Computed values

Within transition-state theory on rev-vdW-DF2//r2SCAN+rVV10, the reaction SiH2(NEt2)2 → C8H21N2Si* + H* (by C-H scission; SiH2(NEt2)2 = bis(diethylamino)silane) at a full inhibitor layer of butanethiol (bound by BuSH → C4H9S* + ½ H2; 5.7 per nm²) on bare Ru(0001) (1.57 nm² cell, gas at 10 Pa) (remark: not checked against measurements; a higher saddle may lie on the way; an unconfirmed saddle; assumes that the H is carried off; the inhibitors move aside, over an unknown barrier; with estimated vibrations) is found to have a base-10 logarithm of the per-site net rate in s⁻¹ at 150 °C, assuming no competing reactions of -34.4, a base-10 logarithm of the per-site net rate in s⁻¹ at 250 °C, assuming no competing reactions of -28.5 and a base-10 logarithm of the per-site net rate in s⁻¹ at 350 °C, assuming no competing reactions of -24.5.

Within transition-state theory on rev-vdW-DF2//r2SCAN+rVV10, (1,3-cyclohexadiene)(p-cymene)ruthenium adsorbed on a full inhibitor layer of acetic acid (bound by AcOH → C2H3O2* + ½ H2; 5.6 per nm²), less one molecule per cell, on bare (100) face of TiN (at a gas pressure of 10 Pa, in a 1.78 nm² simulation cell) (remark: not checked against measurements; with estimated vibrations) is found to have a log₁₀ of the equilibrium fractional surface coverage of the undissociated molecule at 250 °C, reactions excluded of -7.5.

Within transition-state theory on optB88-vdW//r2SCAN+rVV10, the reaction O-H* + ZnEt2 → O-ZnEt* + C2H6 (ZnEt2 = diethylzinc) at a full inhibitor layer of (dimethylamino)trimethylsilane (bound by SiMe3(NMe2) + H* → SiC3H9* + C2H7N; 2.7 per nm²), less one molecule per cell, on amorphous Al2O3 with 7.2 OH per nm² (1.11 nm² cell, gas at 10 Pa) (remark: not checked against measurements; one patch of a glass that a learned potential made; the slab has a lower form; with estimated vibrations) is found to have an Arrhenius activation energy referenced to the adsorbed state at 250 °C of 0.44 eV, a log10 of the surface reaction rate constant relative to the adsorbed state, k in s⁻¹, T = 250 °C of 8.9, a lg(k_rev/s⁻¹), T = 250 °C of -5.4, a k_B T² d ln k_des/dT for the gaseous product at 250 °C of 0.44 eV, a log10 of the first-order rate constant for desorption of the gaseous product in s⁻¹ at 250 °C of 10.7 and a lg of the reactive collision probability at the surface at 250 °C of 0.0.

Within transition-state theory on ωB97M-V//r2SCAN+rVV10, the reaction O-H* + HfCp(NMe2)3 → O-Hf(C5H5)(NMe2)2* + HNMe2 (HfCp(NMe2)3 = (cyclopentadienyl)tris(dimethylamido)hafnium) at a full inhibitor layer of trimethoxy(phenyl)silane (bound by SiPh(OMe)3 + H* → SiC8H11O2* + CH4O; 2.5 per nm²), less one molecule per cell, on amorphous HfO2 with 6.7×10¹⁴ OH/cm² (at a gas pressure of 10 Pa, in a 1.19 nm² simulation cell) (remark: not checked against measurements; a surface atom is drawn up, over an unknown barrier; an unconfirmed saddle; one patch of a glass that a learned potential made; the reference layer relaxed to a lower form; the top may be a constrained point on the way into the layer; with estimated vibrations) is found to have an Arrhenius activation energy referenced to the adsorbed state at 250 °C of 1.35 eV, a log10 of the surface reaction rate constant relative to the adsorbed state, k in s⁻¹, T = 250 °C of -2.3, a lg(k_rev/s⁻¹), T = 250 °C of 6.4 and a lg of the reactive collision probability at the surface at 250 °C of -10.4.

The reaction Ru(chd)(CO)2* + H2 → Ru(chd)(CO)2(H2) (which leaves the surface) on AlN(0001), with NH2 on three in four of the top Al atoms and NH3 on the rest, carrying the product of Ru(chd)(CO)3 → Ru(chd)(CO)2* + CO (1.00 nm² cell) was studied in r2SCAN+rVV10 (remark: not checked against measurements; a barrierless path may exist; the polar slab has an unscreened field; the surface rearranged as it relaxed), where its activation energy E_a referenced to the adsorbed state equals 0.54 eV and its ΔE‡ relative to the separated reactants equals 0.15 eV.

The reaction Si-H* + Hf(MeCp)2Me(OMe) → Si-Hf(MeCp)2(OMe)* + CH4 (Hf(MeCp)2Me(OMe) = methoxo(methyl)bis(methylcyclopentadienyl)hafnium) on Si(100)-2×1 fully covered by H–Si–Si–NH2 dimers with the same orientation along the row (surface cell area 1.18 nm²) was studied in HSE06-D3(BJ)//r2SCAN+rVV10 (remark: not checked against measurements; the gaseous product is hardly bound there), where its reaction energy to the adsorbed products, relative to the separated reactants equals -0.48 eV.

Within transition-state theory on r2SCAN+rVV10, the reaction RuCpEt(CO)2 → Ru(C5H5)Et(CO)* + CO (RuCpEt(CO)2 = dicarbonyl(cyclopentadienyl)(ethyl)ruthenium) at a full inhibitor layer of bis(dimethylamino)dimethylsilane (bound by SiMe2(NMe2)2 + H* → SiC4H12N* + C2H7N; 2.1 per nm²) on amorphous SiO2 with 4.1×10¹⁴ OH/cm² (at a gas pressure of 10 Pa, in a 1.45 nm² simulation cell) (remark: not checked against measurements; from a constrained structure, not a true saddle; one patch of a glass that a learned potential made; the slab has a lower form; with estimated vibrations) is found to have a log10 of the frequency factor for reaction of the adsorbed molecule in s⁻¹ at 250 °C of 13.1 and a log10 of the surface reaction rate constant relative to the adsorbed state, k in s⁻¹, T = 250 °C of -13.7.

Within r2SCAN+rVV10, the reaction [C6H6N]* + Si2Cl6 → Cl* + [C6H6N]Si(SiCl3)Cl2 at a full inhibitor layer of aniline (bound by aniline → C6H6N* + ½ H2; 5.4 per nm²) on clean Cu(111) (surface cell area 1.48 nm²) (remark: a surface atom is drawn up, over an unknown barrier; an inhibitor lifts off the surface, over an unknown barrier; an unconfirmed saddle) is found to have a reacting Si-N distance at the transition state of 2.90 Å, a reacting Si-Cl distance at the transition state of 2.07 Å, a reacting Cl-Cu distance at the transition state of 2.67 Å and a reacting N-Cu distance at the transition state of 1.87 Å.

Within r2SCAN+rVV10, tris(acetylacetonato)ruthenium adsorbed on clean Pt(111) (surface cell area 1.67 nm²) (remark: its electronic state is in doubt; the adsorbed molecule has a nearly broken bond) is found to have a change in the surface-normal dipole moment per cell on adsorption, positive if its positive end is on the vacuum side of 1.85 e Å, a Φ(with adsorbate) − Φ(without adsorbate) of -2.00 eV, a zero-point energy (ZPE) contribution to the adsorption energy of -0.05 eV and an entropy of adsorption in the harmonic approximation at 250 °C and 1 bar of -265 J/(mol K).

Within transition-state theory on optB88-vdW//r2SCAN+rVV10, HfCl4 adsorbed on a full inhibitor layer of butanethiol (bound by BuSH → C4H9S* + ½ H2; 6.1 per nm²), less one molecule per cell, on clean W(110) (surface cell area 1.48 nm²) (remark: not checked against measurements; the reference layer relaxed to a lower form; with estimated vibrations) is found to have a log10 k_des (k_des in s⁻¹) for desorption of the intact molecule at 150 °C of 10.8, a log10 k_des (k_des in s⁻¹) for desorption of the intact molecule at 250 °C of 11.9 and a log10 k_des (k_des in s⁻¹) for desorption of the intact molecule at 350 °C of 12.6.

Within HSE06-D3(BJ)//r2SCAN+rVV10, the reaction O-H* + Mo(cht)(CO)3 → O-Mo(CO)3(cht·H)* (Mo(cht)(CO)3 = tricarbonyl(cycloheptatriene)molybdenum) on native cobalt oxide, modelled as wurtzite CoO(0001) with 5.7 bridging OH/nm² (surface cell area 1.40 nm²) (remark: r2SCAN+rVV10 missed its lab check on barriers; includes a rearrangement of the surface; the adsorbed molecule has a nearly broken bond) is found to have an activation energy E_a referenced to the adsorbed state of 1.47 eV.

The reaction Ru(cymene)(chd) → Ru(cymene)* + chd (Ru(cymene)(chd) = (1,3-cyclohexadiene)(p-cymene)ruthenium) on amorphous Ta2O5 with 4.7 OH per nm² (1.27 nm² cell) was studied in rev-vdW-DF2//r2SCAN+rVV10 (remark: not checked against measurements; one patch of a glass that a learned potential made; the slab has a lower form), where its reaction energy to the adsorbed products, relative to the separated reactants equals 1.13 eV, its ΔE_rxn (separated reactants → separated products) equals 1.83 eV and its by-product desorption energy equals 0.70 eV.

The initial uptake of (2,4-dimethylpentadienyl)(ethylcyclopentadienyl)ruthenium with no inhibitor on bare Mo(110) vs. a-SiO2 (4.1 OH/nm²) (partial pressure of the precursor: 10 Pa) was studied in transition-state theory on rev-vdW-DF2//r2SCAN+rVV10 (no better than guessing on published processes) (remark: this method missed its lab check on sticking probabilities; first steps on ideal surfaces, not a film's selectivity; one patch of a glass that a learned potential made; the limits are for a further step that takes 1 s or no time; the slab has a lower form; this approach missed its lab check on selectivity; uptake on Mo(110) may be too high; uptake on SiO2 is rough), where its log10 uptake-rate ratio, Mo(110) over SiO2, at 150 °C (lower bound) equals 0.1 and its orders of magnitude by which uptake on Mo(110) is faster than on SiO2 at 150 °C, upper limit equals 9.6.